DFT results

Q: What does PBE+D3(BJ) give for a freestanding sheet of Sn₄S₇Se in Cm, #8 (N = 2 layers)?
A: The energy of cleavage is 0.3 J/m2.

Q: What does r2SCAN+SOC give for Ga substituting for Cd in SrCd2PAs in P4mm (1 in 12) (remark: doubtful: it includes the strain energy of another functional's geometry)?
A: The substitutional energy is 0.7 eV.

Task: estimate the r²SCAN result for Ge2BiSbSe5 in Cm (remark: doubtful: it includes the strain energy of another functional's geometry).
Answer: ΔHf -0.2 eV atom⁻¹

Task: estimate the PET-OMat-S (machine-learned potential) result for Cu substituting for Mg in cubic perovskite KMgF3 in Pm-3m (1 in 7).
Answer: substitutional energy 6.3 eV

Q: What does GGA-PBE give for BiSbSe₃ (0 1 0) in Cc, #9 (14.9 Å thin film)?
A: The theoretical Eg (direct) is 0.784 eV.

Q: What does PBE+D3(BJ) give for a Vac(S)⁰ center (next to 3 Nb) in NbMoS₄ in P6̄m2, #187 (24-atom supercell)?
A: The avg. 1NN radial relaxation around the defect (+ outward, − inward) is 0.121 angstrom and the maximum host-atom displacement Δr_max is 0.271 angstrom.

Q: What does GGA-PBE give for Ga₂AlAsNP in C222₁, #20?
A: The effective mass of electrons is 0.10 m0.

Q: What does PW91 give for C16 Zr₂Ni (1 0 1) (8.2 Å thin film)?
A: The density of states within about 0.2 eV of the Fermi energy is 1.253 states/eV per atom.

Task: estimate the GGA-PBE result for Ga₅AlN₆ (101̄0) in P31m, #157 (4.8 Å thin film).
Answer: ionisation energy 5.5 eV

Task: estimate the GGA-PBE result for the (010) surface of SnGe2Te3 in Cm (6.5 Å film).
Answer: avg. NN distance rNN 2.767 angstrom, film thickness (nucleus to nucleus) 4.353 angstrom and min. internuclear distance 2.580 angstrom

Task: estimate the DFT-LDA result for the (11-20) surface of Ga3Al2P3As2 in R3m (3.9 Å film).
Answer: E_surf 0.8 J/m2

Task: estimate the GGA-PBEsol result for In₂GaAl₂As₅ in Cm, #8.
Answer: lattice parameter along the a axis 13.68 angstrom, b lattice parameter 4.126 angstrom, unit-cell edge length c 10.12 angstrom, mass per unit volume 4.864 g/cc, avg. NN distance rNN 2.490 angstrom and β (conventional cell) 119.5 degrees

Q: What does PBEsol+D3(BJ) give for a Te(Br) center in Mg₄AsBr₃Cl₂ in P31m, #157 (substituted fraction x = 1/9)?
A: The net spin magnetic moment per cell is 1 Bohr magnetons and the largest local magnetic moment (spin contribution) is 0.365 Bohr magnetons.

Task: estimate the HSE03 result for LiLaVO₄ in P4/nmm, #129.
Answer: largest local magnetic moment (spin contribution) 0.740 Bohr magnetons

Q: What does GGA-PBEsol give for a Hᵢ⁰ center in TiNbB₂ in Amm2, #38 (28-atom supercell) (remark: doubtful: the average over energy may be far from the value at the Fermi level itself, and can even change the other way)?
A: The density of states within about 0.4 eV of the Fermi energy is 0.373 states/eV per atom.

Task: estimate the GGA-PBEsol result for a Ti(Sc)⁰ center in ScTiN₂ in R3̄m, #166 (28-atom supercell).
Answer: avg. 1NN radial relaxation around the defect (+ outward, − inward) -0.043 angstrom and maximum host-atom displacement Δr_max 0.043 angstrom

Task: estimate the MS2 result for a (111)-cut slab of TiH₂ (thickness: approx. 10 Å).
Answer: density of states within about 0.2 eV of the Fermi energy 0.594 states/eV per atom

Q: What does HSEsol give for Cd₆Zn₄S₆Te₃Se in P1, #1?
A: The theoretical bandgap is 1.7 eV.

Task: estimate the PET-MAD-S 1.6 (machine-learned potential) result for ZnTe (1 1 0) (8.7 Å thin film).
Answer: E_surf 0.3 J/m2
In the lab, it shows a surface energy of 0.56 J/m² ((110) face, fracture energy, fracture experiments).

Q: What does LAK give for rock-salt BaO (0 0 1) (11.2 Å thin film) (remark: doubtful: it includes the strain energy of another functional's geometry)?
A: The E_surf is 0.4 J/m2.

Task: estimate the vdW-DF-cx result for O substituting for C in Si2CGe in Pmm2 (1 in 8).
Answer: density of states within about 0.4 eV of the Fermi energy 0.087 states/eV per atom

Q: What does PBE0@PBE give for a (110) film of InP (about 8 Å thick, with Sb for the outermost P)?
A: The E_vac − E_CBM is 3.2 eV.

Task: estimate the SCAN result for NbMoSe₄ in P6̄m2, #187.
Answer: density of states within about 0.4 eV of the Fermi energy 0.383 states/eV per atom

Q: What does GGA-PBE give for a Pb(Al) center (next to 3 As and 1 Sb) in InGaAl₂As₂Sb₂ in Pm, #6 (1 in every 8, with +1.2% equibiaxial strain parallel to (001) in the ordered crystal's frame)?
A: The lattice parameter along the a axis is 7.505 angstrom, the b lattice parameter is 4.358 angstrom, the unit-cell edge length c is 7.550 angstrom, the average nearest-neighbor distance at the 4-coordinate dopant site is 2.894 angstrom and the relative change in volume per atom is 0.773 %.